Task: estimate the HSE result for Be on C's site next to O on C's site in C (Fd-3m) (charge +1, spin 1/2, about Cs symmetry, nucleus: C with 3 C at 1.50 to 1.53 Å and 1 Be at 1.63 Å, 2.71 Å from the atom with the most spin, mean of 2 alike).
Answer: smallest-magnitude principal value of the ¹³C hyperfine tensor 8.15 MHz, middle principal component of the carbon-13 HFC tensor (ordered by magnitude) 8.82 MHz, A(¹³C) principal value (largest in magnitude) 33.6 MHz and core spin-polarisation contribution to the ¹³C Fermi contact term -8.74 MHz